First-principles data

Task: estimate the DFT (r2SCAN) result for Y4Mg3Pt2 (P2/m) (remark: −0.55 eV on another face).
Answer: E_ads(H) − E_ads(CH3) (r²SCAN) -0.80 eV